Simulation summary

Hf₄Pt₄Zn₃Cd [P1̄, no. 2], ε_biax = +2.4% in the (010) plane by r²SCAN → longest Zn bond length in the first coordination shell 3.360 Å, lattice strain perpendicular to the (010) planes -1.898 %